{"compound": "tetragonal barium zinc nitride (Ba₂ZnN₂)", "space_group": "I4/mmm", "system": "(100)-plane biaxial strain: -3%", "method": "r2SCAN", "hole mass (harmonic mean over directions) [m_e]": 0.727}
{"compound": "CuZn5O6", "space_group": "Cm", "method": "BLYP", "largest spin moment on one atom [μB]": 0.000}